First-principles data

When OsNaCsO4 (I-4) is calculated with SCAN+rVV10, the conduction-band effective mass is 3.69 mₑ.